Within optB88-vdW, Li5NCl2 (R-3m) (uniaxially strained by -0.75% along [1-100]) is found to have an energy relative to the unstrained cell of 0.207 meV/atom and a uniaxial stress, positive in tension of -0.639 GPa.
Within CHGNet 0.3.0 (machine-learned potential), V3RuCo2Si3 (Imm2) (-2.4% biaxial strain in the (001) plane) is found to have an energy relative to the unstrained cell of 10.52 meV/atom and a mean in-plane stress, positive in tension of -4.528 GPa.